gas-phase ion-pair formation e⁻ + NiCl2(SMe2) → NiCl2⁻ + Me2S⁺ + e⁻
functional: PBE0-D3(BJ)//ωB97X-D3(BJ)
remark: not checked against measurements
thermodynamic threshold energy at 0 K: 6.77 eV

Ga-substituted wurtzite Al₀.₆₇Sc₀.₃₃N (8.33% cation-site substitution), (0001) film, +3% epitaxial strain, one Al₂₈Sc₁₆Ga₄N₄₈ SQS supercell
functional: r2SCAN+rVV10
remark: this method missed its lab check
ε∞,⊥: 5.15
εzz^∞ (z ∥ c): 5.46

the reaction CCHCH2CCCH2CH2CHO* + O* → CCHCH2CCCH2CH2CO* + OH* on Ru(0001)
functional: harmonic transition-state theory on r2SCAN+rVV10//rev-vdW-DF2
remark: the same calculation in rev-vdW-DF2 missed its lab check on barriers; a lower path, on which other bonds change too, may exist
base-10 logarithm of the per-site forward rate constant in s⁻¹ at 200 °C and unit coverages: -4.5
base-10 logarithm of the per-site forward rate constant in s⁻¹ at 300 °C and unit coverages: -1.4
base-10 logarithm of the per-site forward rate constant in s⁻¹ at 400 °C and unit coverages: 0.8
log₁₀(k_−1/s⁻¹), reverse step, per site with θ = 1 for each reacting adsorbate, T = 300 °C: 0.0

amorphous phase of In-Ga-Zn-O with 5:1:3 cation stoichiometry, In atom (bonded to 6 O; 3.55 Å from the defect) at interstitial H (charge -1; as a hydroxyl; nearest metals Zn at 2.6 Å, In at 2.6 Å, Zn at 3.0 Å, In at 3.0 Å and In at 3.2 Å)
functional: DFT (r2SCAN)
remark: not checked against measurements; a learned potential made the glass; it may ionize in a larger cell; metals trap two of the electrons, and in HSE06 such forms are almost never as stable as charge +1; includes a lasting rearrangement of the glass; without the cell's charged background, about 0.2 eV higher per unit of positive charge; with the core hole its sign may differ
initial-state indium 1s core-electron binding energy minus its mean value in the film without defects: -0.07 eV
initial-state indium 1s core-electron binding energy minus that of the same atom without the defect: 0.01 eV